Simulation summary

r²SCAN with spin–orbit coupling run on Mg2Rh [I4/mmm] (remark: not checked against measurements) finished: ballistic conductance per area (across the (001) plane) = 0.640 ×10¹⁵ S/m², ballistic conductance per area (across the (100) plane) = 0.557 ×10¹⁵ S/m², ballistic conductance per area (across the (110) plane) = 0.489 ×10¹⁵ S/m², ballistic conductance per area (across the (101) plane) = 0.549 ×10¹⁵ S/m², ballistic conductance per area (across the (111) plane) = 0.509 ×10¹⁵ S/m², ballistic conductance per area (mean over all planes) = 0.567 ×10¹⁵ S/m²
DFT (PBEsol) run on yttrium-doped wurtzite GaN (25% of cation sites), zero external stress, single Ga36Y12N48 SQS cell, concerted ferroelectric switching via layered hexagonal geometry finished: spontaneous polarization (half the charge switched along c) = 113.0 μC/cm²